We ran HSE06 on an added Cl atom (bonded to 1 Zn at 2.36 Å and 1 Al at 2.49 Å with an angle of 141°; 0.5 Å into the amorphous InGaZnO4 from the interface) at an O vacancy with added 2 Cl (charge +2; 1.2 Å into the amorphous InGaZnO4 from the interface) in a stack of amorphous Al2O3 film on amorphous InGaZnO4 (remark: one small model of the interface; includes a wider rearrangement of the stack) and found that its ground-state Cl partial charge from intrinsic atomic orbitals is -0.35 e.